Calculations on the (22-45) twin boundary of MoP in its WC-type structure with RPBE (remark: not checked against measurements) yield an ideal work of separation of 2.38 J m-2.

Calculations on the gas-phase reaction Ti(NHtBu)(NMe2)3 → Ti(NH2)(NMe2)3 + Me2C=CH2 with CCSD(T)//PBE0-D3(BJ) (remark: not checked against measurements) yield a reaction enthalpy at 298 K of 73.9 kJ mol⁻¹.

With r²SCAN+rVV10, we obtain for a free-standing (001) film of 6 cation layers cut from θ (C2/m) Al2O3 (indexed on a 11.8 × 2.9 × 5.6 Å cell, at -2% biaxial strain, bare) (remark: not checked against measurements; the k-mesh can miss a band edge) an EA (bulk band edge, mean of both faces) of 1.40 eV.

With r2SCAN, we obtain for the (43-74) twin boundary of TaN in its WC-type structure (remark: a lower structure may exist) a radius of the largest empty sphere, measured to the nearest atom center of 2.11 Å.

Calculations on substitutional Te on the O site (TeO) in monoclinic gallium oxide (O site with 3 Ga ligands, mean bond length 1.91 Å, net spin moment 0 μB when the charge is +2 and 1 μB when it is +1) with HISS (remark: a lower electronic state was found; one charge is never the lowest (negative U); such values missed their lab check) yield an E_rel (q = +2, from the q = +1 geometry) of 2.12 eV and an E_rel (q = +1, from the q = +2 geometry) of 2.02 eV.

Calculations on a Cl atom (bonded to 3 Ru of the surface; one of 2 alike) of reacted InCl3 (split into ClIn (on Ru) and 2 × Cl (on Ru)) on bare Ru(0001) (coverage 0.99 per nm²) with PBEsol ΔSCF on r²SCAN+rVV10 geometries (remark: its lab check passed, but had no case like this; other products may be lower) yield a Cl 2p3/2 BE (vs. E_F, one-point calibration to experiment) of 198.97 eV.

With r²SCAN on r²SCAN+rVV10 geometries, we obtain for intact adsorbed BuNH2 on bare Mo(110) (coverage 0.89 per nm²) a work function (WF) of the surface with the adsorbed species of 3.58 eV.

Calculations on an isolated pair of neutral Mg and Ag atoms (lowest electronic state found) with scalar-relativistic r²SCAN yield an energy of the highest occupied orbital at an internuclear distance of 1.8 Å of -3.76 eV, an energy of the highest occupied orbital at an internuclear distance of 2 Å of -3.84 eV, an energy of the highest occupied orbital at an internuclear distance of 2.2 Å of -3.91 eV and an energy of the highest occupied orbital at an internuclear distance of 2.4 Å of -3.98 eV.

Calculations on the aqueous cleavage of the Si-Ge bond of Si(OSiH3)2(GeH3)-GeH3 (a cluster model of SiGe under its native oxide) by F⁻ (3 further explicit waters, etchant at 1 mol/L, associative path) with LC-ωPBE-D3(BJ)/SMD//B3LYP-D4 (remark: this method missed its lab check; in ωB97M-V/SMD it lies below a neighboring minimum, so is no barrier from that side) yield an activation free energy from the separated reactants to the first transition state (Si–F bond formation) at 25 °C of 43.6 kJ mol⁻¹, a Gibbs energy of the third activated complex (Si-O bond forming) minus the summed Gibbs energies of the individual reactants at 25 °C of 66.6 kJ mol⁻¹ and a G_rel of the 4th TS (H transfer, 25 °C, zero at separated reactants) of 56.0 kJ mol⁻¹.

Calculations on substitutional C on the N site (CN) in boron nitride (BN) in No. 216 (lowest-energy structure taken separately for each charge) with HSE06 (remark: not checked against measurements) yield a relaxation volume ΔV_rel of the -1 charge state, Fermi energy at the valence band edge of 2.1 Å³, a relaxation volume in charge state -1 with the Fermi level at the conduction band minimum of 1.6 Å³, a gradient of formation energy against tensile biaxial strain, (001) plane, charge -1, p-type limit (E_F at VBM) of -84 meV/% and a strain derivative of the defect formation energy under uniaxial tension along [110], charge state -1, Fermi level at the VBM of -43 meV/%.

With r²SCAN+rVV10, we obtain for the etch step (*Si)2(*SiF)Si• + CF3I(g) → (*Si)2(*SiF)SiI + CF3(g) (the dangling bond taking I from CF3I) on F-terminated Si(100)-(2×1) (one F per dimer atom) (periodic slab with a lateral area of 1.18 nm²) (remark: its k-points omit Γ, so the gap may be too wide) a HOMO level of the slab before the etch step (E_vac = 0) of -6.46 eV, a vacuum-aligned LUMO level of the starting slab of -5.38 eV, a highest occupied energy level of the slab relative to vacuum after the reaction step and removal of any gaseous product of -6.53 eV and a lowest unoccupied orbital energy ε_LUMO of the slab relative to E_vac (post-step, any volatile product removed) of -5.09 eV.

With r2SCAN, we obtain for F hopping between interstitial positions in zinc oxide (ZnO) (path: the lowest for long-range travel within one plane, charge -1) (remark: a rival form or path lies close; not checked against measurements) a lowest principal component of the activation elastic dipole tensor, transition state minus the orientation average of the ground state (positive if the crystal expands) of -0.6 eV, a ΔP_2 (ΔP_1 ≤ ΔP_2 ≤ ΔP_3), principal values of the saddle-point elastic dipole minus the orientation-averaged ground-state dipole, positive = expansive of 0.5 eV and a largest principal value of the saddle-point elastic dipole tensor relative to the orientationally averaged ground-state dipole tensor (positive for lattice expansion) of 4.1 eV.

With r²SCAN+rVV10, we obtain for InMe3 adsorbed on bare Rh(111) (coverage 1.01 per nm², reacted: split into InCH3 (on Rh) and 2 × CH3 (on Rh), 2 In-C bonds opened) a shortest bond from adsorbate In to surface Rh of 2.64 Å and a shortest bond from adsorbate C to surface Rh of 2.23 Å.

With r²SCAN+rVV10, we obtain for a SrIrO3/t-KNbO3 (P4mm)/SrIrO3 (001) junction with IrO2-terminated electrodes at zero bias (short circuit) (17 cation planes thick, ending in KO, cubic perovskite SrIrO3 strained to fit the film, abrupt single-domain model, planes counted from the interface that the polarization points away from) (remark: not checked against measurements) a DOS at the Fermi level in cation layer 1 of 0.025 per eV per cation, a DOS at the Fermi level in cation layer 2 of 0.022 per eV per cation, a DOS at the Fermi level in cation layer 3 of 0.0019 per eV per cation, a DOS at the Fermi level in cation layer 4 of 0.00091 per eV per cation, a DOS at the Fermi level in cation layer 5 of 3.6e-05 per eV per cation and a DOS at the Fermi level in cation layer 6 of 6.1e-05 per eV per cation.

With ωB97M-V//PBE0-D3(BJ), we obtain for the gas-phase reaction Hf(NMe2)(OiPr)3 → Hf(OiPr)3 + NMe2 (remark: not checked against measurements) a bond dissociation energy at 298 K (as an enthalpy) of 379.7 kJ mol⁻¹, a Gibbs free energy of reaction at 298 K and 1 bar of 319 kJ mol⁻¹, a Gibbs free energy of reaction at 500 K and 1 bar of 276 kJ mol⁻¹ and a Gibbs free energy of reaction at 700 K and 1 bar of 234 kJ mol⁻¹.

With r²SCAN+rVV10, we obtain for the band of the torsion of OH bonded to Si (2 modes per cell) at the reacting site before the step Hf-O-H* + ZrCl4 → Hf-O-ZrCl3* + HCl (earlier: HfCl4 binds at O-H and loses Cl as HCl, then H2O replaces the grafted group's Cl with OH, releasing HCl (three times)) on α-cristobalite SiO2(101) surface with 4.9 single silanol groups per nm² (lateral cell size 1.6 nm²) (remark: not checked against measurements) an I_IR per cell (E ⊥ surface) of 22 km/mol.

With r²SCAN+rVV10, we obtain for the etch step (*Ge)2(*GeCl)SiCl + HCl(g) → (*Ge)2SiCl2 + *GeHCl (HCl breaking the Si-Ge dimer bond) on Cl-terminated Si0.5Ge0.5(100)-(2×1) with one Cl per dimer atom (reacting Si: initial d(Si-Cl) = 2.04 Å, d(Si-Ge) = 2.38, 2.39, 2.46 Å, 2.46 Å bond broken, 1.22 nm² supercell) (remark: not checked against measurements; one random arrangement of the alloy) an energy change on adsorption of the intact reactant (negative if bound) of -0.17 eV and a reaction energy from separated reactants to product of -0.13 eV.

With rev-vdW-DF2, we obtain for CH3O* → CH3* + O* on Ru/Si-terminated RuSi(110) with the CsCl structure (remark: the program warned about an electronic state) a breaking C-O bond distance at the TS of 2.23 Å, a transition-state imaginary-mode wavenumber with immobile slab atoms, sign dropped of 349 cm-1, a net adsorbate charge at the transition state from Bader analysis of -1.11 e and a ΔE_ZPE‡ for the forward reaction of -0.12 eV.

Calculations on the gas-phase oxidative addition Ru(acac)2(CO) + HCl → RuH(acac)2Cl(CO) (acac: acetylacetonate) with PW6B95-D3(BJ)//ωB97X-D3(BJ) (remark: the same calculation in ωB97M-V missed its lab check on transition metals' reaction enthalpies; a species has a lower, rearranged form) yield an enthalpy of reaction at 298 K of 40.3 kJ mol⁻¹.

With one-shot HSE06 on r²SCAN+rVV10 orbitals and geometries, we obtain for a vacuum-separated HfO2 (100) slab containing 6 cation planes and constructed from the antipolar orthorhombic structure (space group Pbca) (planes indexed in a 10.0 × 5.2 × 5.0 Å lattice, strained by +1.5% along both in-plane axes, bare surfaces) (remark: not checked against measurements; it may have no barrier to the lower form; only metastable) a surface energy (mean of both faces, relative to the equally strained crystal) of 1.9 J m-2 and a relative energy (unstrained monoclinic P21/c bulk taken as zero) of 601.5 meV per cation.

With ωB97M-V//ωB97X-D3(BJ), we obtain for the gas-phase dissociative electron attachment e⁻ + tBuCHO → (CH3)3CCO⁻ + H (parent molecule: 2,2-dimethylpropanal) (remark: not checked against measurements) a minimum energy thermochemically required for the reaction at 0 K of 3.26 eV.

With r2SCAN, we obtain for an In atom (neighbours O at 2.08, 2.12, 2.19, 2.21, 2.37 and 2.61 Å; nearest metal Zn at 2.96 Å; 5.15 Å from the defect) at an O vacancy (charge +1; the missing O was bonded to 3 In and 1 Zn; nearest metals In at 2.1 Å, In at 2.5 Å, Zn at 2.6 Å, In at 2.9 Å and Zn at 3.4 Å) in amorphous In-Zn mixed oxide with a molar In-to-Zn ratio of 1:1 (remark: not checked against measurements; a learned potential made the glass; it may ionize in a larger cell; this method's Ga and In couplings were 30 to 70% too small in two measured radicals; the isotropic part lacks core polarization; this form is never the stable one in HSE06) a ¹¹⁵In isotropic hyperfine coupling constant of 197 MHz, a principal value of A(¹¹⁵In) with the smallest magnitude of 192 MHz, a ¹¹⁵In hyperfine interaction along the principal axis of second-strongest coupling of 192 MHz and a principal ¹¹⁵In hyperfine coupling constant of greatest magnitude of 207 MHz.

Calculations on HfF4/Cu2O(111), clean surface (molecularly adsorbed at 0.81 per nm²) with r²SCAN+rVV10 (remark: not checked against measurements; distant slab atoms move, so it may depend on the cell's size; the surface is metastable, as it has a lower form) yield a binding energy to the surface (negative if bound) of -2.31 eV.

Calculations on a Cl atom (bonded to Si, and to Si of the surface; Cl-Si 2.28 Å, Cl-surface Si 2.28 Å) of intact adsorbed SiCl4 on clean β-Si3N4(0001) surface (surface coverage 0.67 nm⁻²) with r²SCAN ΔSCF on r²SCAN+rVV10 geometries (remark: its lab check passed, but had no case like this; the surface is metastable, as it has a lower form; at best metastable, as a reacted form is lower) yield a Cl 2p3/2 BE (vs. E_vac of the adsorbate-free surface, one-point calibration to experiment) of 206.14 eV.